DFT results

Q: What does DD-PBE0 give for the nitrogen-on-oxygen substitutional defect in InGaZnO4 (amorphous, low density, 5.24 g/cm³) (at an O site with original bond lengths of 1.81 and 1.85 Å (Ga–O) and 2.01 Å (Zn–O)) (remark: a learned potential made the glass; not checked against measurements, and a related check on crystals missed; a single hole may be bound too weakly; one site in one model; may include the glass's own relaxation; includes a lasting rearrangement of the glass)?
A: The effective correlation energy U is 0.77 eV.

Task: estimate the TASK result for interstitial H near the interface of SiO2 on the polar faces of 4H-SiC (model 3) (5.0 Å into the 4H-SiC from interface 1, the Si face, (0001), of 4H-SiC against SiO2, bonded to 1 C + 1 Si at charge +1, bonded to 4 Si at charge -1) (remark: one site in one model; its depth differs with its charge; the same calculation in HSE06 missed its lab check).
Answer: effective correlation energy U (charge 0) -1.76 eV